Crystal & Symmetry & System & Theory & Result \\
\hline
N5 Sc4 Y1 & I4/mmm, tetragonal & neutral point defect V(N) (next to 5 Sc and 1 Y), 50-atom cell & r2SCAN & density of states within about 0.4 eV of the Fermi level 0.103 states/eV per atom \\
Ag1 Al2 Cu1(110) & Pmmm, orthorhombic & 10.2 Å film & PBEsol & work function 4.48 eV \\